When the 119Sn Mössbauer parameters of monoclinic Li4SnIrO6 (space group C2) is calculated with DFT (r2SCAN), the isomer shift against CaSnO3 or SnO2 (Sn) is 0.43 mm/s, the quadrupole splitting (Sn) is -0.32 mm/s, the field gradient Vzz (Sn) is 3.81 ×10²¹ V/m² and the field gradient's asymmetry (Sn) is 0.14.

When Ag2In2SiS6 (space group Cc) is calculated with DFT (r2SCAN), the bulk over shear modulus is 2.17, the longitudinal sound speed is 3.77 km/s, the transverse sound speed is 2.01 km/s, the mean sound speed is 2.25 km/s, the Debye temperature is 235 K and the minimum lattice thermal conductivity is 0.53 W/(m K).

When cubic Fr2NaSbCl6 (space group Fm-3m) is calculated with r2SCAN+rVV10, the mean Bader charge (Fr) is 0.89 e, the mean Bader charge (Na) is 0.88 e, the mean Bader charge (Sb) is 1.72 e and the mean Bader charge (Cl) is -0.73 e.

When cubic Sc2CoRh (space group Fm-3m) is calculated with DFT (r2SCAN), the electrons per atom (filled shells, Sc 3d) is 1.9, the band centre from the Fermi level (filled shells, Sc 3d) is -2.09 eV, the electrons per atom (filled shells, Co 3d) is 7.9, the band centre from the Fermi level (filled shells, Co 3d) is -1.72 eV, the electrons per atom (filled shells, Rh 4d) is 8.4 and the band centre from the Fermi level (filled shells, Rh 4d) is -2.83 eV.